{"formula": "gaseous Ph", "case": "name: phenyl radical", "xc": "r2SCAN-D4//ωB97X-D3(BJ)", "adiabatic IE [eV]": 8.24}
{"formula": "gaseous CF2ICF2I", "case": "name: tetrafluoro-1,2-diiodoethane", "xc": "ωB97M-V//ωB97X-D3(BJ)", "remark": "not checked against measurements", "IE_ad (rearranged cation structure) [eV]": 9.54, "vertical electron affinity EA_v [eV]": 0.52, "adiabatic EA with the anion optimized to a complex of weakly interacting fragments [eV]": 1.99, "anion vertical detachment energy (anion consists of loosely bound fragments) [eV]": 3.37}
{"formula": "gaseous Zn(dmae)", "case": "name: (2-dimethylaminoethoxo)zinc", "xc": "B2GP-PLYP-D3(BJ)//ωB97X-D3(BJ)", "remark": "not checked against measurements; the ion is at best metastable", "adiabatic IE [eV]": 6.53}
{"formula": "gaseous NiOI", "case": "name: iodooxonickel", "xc": "CCSD(T)//ωB97X-D3(BJ)", "remark": "not checked against measurements; lacks the spin-orbit correction", "IE_ad (rearranged cation structure) [eV]": 9.34}
{"formula": "gaseous ZrF4", "case": "name: zirconium tetrafluoride", "xc": "PBE0-D3(BJ)//ωB97X-D3(BJ)", "remark": "not checked against measurements", "adiabatic IE [eV]": 13.65, "adiabatic electron affinity (AEA) [eV]": 0.55, "vertical photodetachment energy of the anion [eV]": 1.89}
{"formula": "gaseous Ru(CO)(NH3)", "case": "name: ammine(carbonyl)ruthenium", "xc": "CCSD(T)//ωB97X-D3(BJ)", "remark": "not checked against measurements; a ground state's spin is unsure", "adiabatic IE [eV]": 6.61}
{"formula": "gaseous SnCl(OH2)", "case": "name: aquachlorotin", "xc": "ωB97M-V//ωB97X-D3(BJ)", "remark": "not checked against measurements", "adiabatic IE [eV]": 6.28}
{"formula": "gaseous Ta(NEt2)", "case": "name: (diethylamido)tantalum", "xc": "ωB97M-V//ωB97X-D3(BJ)", "remark": "not checked against measurements; a ground state's spin is unsure", "IE_ad (rearranged cation structure) [eV]": 6.45}
{"formula": "gaseous Al(nPr)Cl", "case": "name: chloro(propyl)aluminium", "xc": "PBE0-D3(BJ)//ωB97X-D3(BJ)", "adiabatic IE [eV]": 6.60}
{"formula": "gaseous Mo(CO)2(NO)", "case": "name: dicarbonyl(nitrosyl)molybdenum", "xc": "r2SCAN-D4//ωB97X-D3(BJ)", "remark": "not checked against measurements", "adiabatic IE [eV]": 6.90}
{"formula": "gaseous Al(O2CH)3", "case": "name: tris(formato)aluminium", "xc": "r2SCAN-D4//ωB97X-D3(BJ)", "remark": "not checked against measurements", "IE_ad (rearranged cation structure) [eV]": 10.17}
{"formula": "gaseous CH2Cl", "case": "name: chloromethyl radical", "xc": "PBE0-D3(BJ)//ωB97X-D3(BJ)", "adiabatic IE [eV]": 8.86}
{"formula": "gaseous SiCl2Br", "case": "name: bromodichlorosilyl radical", "xc": "B2GP-PLYP-D3(BJ)//ωB97X-D3(BJ)", "adiabatic IE [eV]": 7.74}
{"formula": "gaseous CdBr2", "case": "name: cadmium dibromide", "xc": "r2SCAN-D4//ωB97X-D3(BJ)", "remark": "not checked against measurements", "adiabatic IE [eV]": 10.08, "vertical electron affinity EA_v [eV]": 0.75, "adiabatic electron affinity (AEA) [eV]": 1.68, "vertical photodetachment energy of the anion [eV]": 2.64}
{"formula": "gaseous ScF", "case": "name: scandium monofluoride", "xc": "CCSD(T)//ωB97X-D3(BJ)", "adiabatic IE [eV]": 6.77}
{"formula": "gaseous CF3Br", "case": "name: bromotrifluoromethane", "xc": "PBE0-D3(BJ)//ωB97X-D3(BJ)", "remark": "a structure keeps a stray imaginary mode", "adiabatic IE [eV]": 11.19}
{"formula": "gaseous WI5", "case": "name: tungsten pentaiodide", "xc": "B2GP-PLYP-D3(BJ)//ωB97X-D3(BJ)", "remark": "not checked against measurements; a ground state's spin is unsure; the ion may have a lower form", "adiabatic IE [eV]": 7.41}
{"formula": "gaseous GaMe2Cl", "case": "name: chlorodimethylgallium", "xc": "r2SCAN-D4//ωB97X-D3(BJ)", "remark": "not checked against measurements", "adiabatic IE [eV]": 9.16, "adiabatic electron affinity (AEA) [eV]": 0.52, "vertical photodetachment energy of the anion [eV]": 1.51}
{"formula": "gaseous WO(NH2)", "case": "name: amidooxotungsten", "xc": "r2SCAN-D4//ωB97X-D3(BJ)", "remark": "not checked against measurements; a ground state's spin is unsure", "adiabatic IE [eV]": 7.60, "adiabatic electron affinity (AEA) [eV]": 0.96, "vertical photodetachment energy of the anion [eV]": 1.02}
{"formula": "gaseous isoprene", "case": "name: 2-methyl-1,3-butadiene", "xc": "r2SCAN-D4//ωB97X-D3(BJ)", "adiabatic IE [eV]": 8.37}
{"formula": "gaseous GaCl2(OiPr)", "case": "name: dichloro(isopropoxo)gallium", "xc": "r2SCAN-D4//ωB97X-D3(BJ)", "remark": "not checked against measurements; the ion is at best metastable", "adiabatic IE [eV]": 9.40}
{"formula": "gaseous PhNMe2", "case": "name: N,N-dimethylaniline", "xc": "r2SCAN-D4//ωB97X-D3(BJ)", "adiabatic IE [eV]": 6.95}
{"formula": "gaseous IrBr3", "case": "name: iridium tribromide", "xc": "PBE0-D3(BJ)//ωB97X-D3(BJ)", "remark": "not checked against measurements; a ground state's spin is unsure", "adiabatic IE [eV]": 9.00, "adiabatic electron affinity (AEA) [eV]": 3.26, "vertical photodetachment energy of the anion [eV]": 3.41}
{"formula": "gaseous Ta(NEtMe)", "case": "name: (ethylmethylamido)tantalum", "xc": "ωB97M-V//ωB97X-D3(BJ)", "remark": "not checked against measurements; a ground state's spin is unsure", "IE_ad (rearranged cation structure) [eV]": 6.56}
{"formula": "gaseous c-C4F6", "case": "name: hexafluorocyclobutene", "xc": "r2SCAN-D4//ωB97X-D3(BJ)", "adiabatic IE [eV]": 10.71}
{"formula": "gaseous InI", "case": "name: indium monoiodide", "xc": "PBE0-D3(BJ)//ωB97X-D3(BJ)", "remark": "not checked against measurements; the ion may have a lower form", "adiabatic IE [eV]": 8.71}
{"formula": "gaseous AlH(tBu)", "case": "name: (tert-butyl)hydridoaluminium", "xc": "r2SCAN-D4//ωB97X-D3(BJ)", "adiabatic IE [eV]": 6.53}
{"formula": "gaseous O3", "case": "name: ozone", "xc": "B2GP-PLYP-D3(BJ)//ωB97X-D3(BJ)", "remark": "not checked against measurements; DFT may falsely share the charge between the ion's pieces", "adiabatic ionization energy (the cation is much stretched) [eV]": 11.94}
{"formula": "gaseous Rh(C2H4)2", "case": "name: bis(ethylene)rhodium", "xc": "B2GP-PLYP-D3(BJ)//ωB97X-D3(BJ)", "remark": "not checked against measurements; a ground state's spin is unsure", "adiabatic IE [eV]": 6.85}
{"formula": "gaseous GaH2(NEtMe)", "case": "name: (ethylmethylamido)dihydridogallium", "xc": "PBE0-D3(BJ)//ωB97X-D3(BJ)", "remark": "not checked against measurements", "adiabatic IE [eV]": 7.64}
{"formula": "gaseous CH3NC(CH3)NCH2", "xc": "ωB97M-V//ωB97X-D3(BJ)", "remark": "not checked against measurements", "adiabatic IE [eV]": 8.37}
{"formula": "gaseous CH2ICH2", "xc": "ωB97M-V//ωB97X-D3(BJ)", "remark": "not checked against measurements", "IE_ad (rearranged cation structure) [eV]": 7.31}